Simulation summary

compound & symmetry & system & functional & quadrupolar splitting for Au [mm/s] & electric field gradient (EFG) V$_{zz}$ at gold nuclei [×10²¹ V/m²] & η$_Q$(Au) \\
\hline
monoclinic Au2 Bi3 Sr2 & C2/m & 197Au Mössbauer resonance & r2SCAN+rVV10 & 0.55 & 4.79 & 0.71 \\